DFT (r2SCAN) run on Sr2ErRuO6 [P2_1/c, #14] finished: elastic constant (C44) = 72.2 GPa, elastic constant (C55) = 66.1 GPa, elastic constant (C66) = 97.6 GPa, elastic constant (C15) = -3.0 GPa, elastic constant (C25) = 1.7 GPa, elastic constant (C35) = -0.5 GPa
r2SCAN+rVV10 run on BaSr2SbN [P4/mmm, #123] finished: bulk over shear modulus = 1.30, longitudinal sound speed = 4.40 km/s, transverse sound speed = 2.71 km/s, mean sound speed = 2.99 km/s, Debye temperature = 288 K, minimum lattice thermal conductivity = 0.57 W/(m K)
DFT (r2SCAN) run on Sc2TlP [R-3m, #166] finished: states at the Fermi level = 0.53 per eV per atom
DFT (r2SCAN) run on V6Cr5Al [Immm, #71] finished: log moment slope with log volume = 5.30, hydrostatic bulk modulus = 126 GPa
DFT (r2SCAN) run on Au4BiSb [Amm2, #38] finished: interband ε2 (3 eV) = 13, interband ε2 (5 eV) = 5.6
r2SCAN shifted to the HSE06 gap run on Cs2RhU3O12 [R-3m] finished: calculated onset above band gap = 0.01 eV, onset of direct absorption at 10 per μm = 1.61 eV, direct absorption at 589 nm = 0.63 per μm, efficiency of an ideal solar cell 0.5 μm thick by direct absorption = 27.8 %
DFT (r2SCAN) run on CuSO4 [P-1, #2] finished: magnetic moment = 0.00 μB per atom
r2SCAN+rVV10 run on Rb2NbI4Br2 [C2/m, #12] finished: electron mass (along b) = 0.98 m_e, electron mass (along a) = 1.4 m_e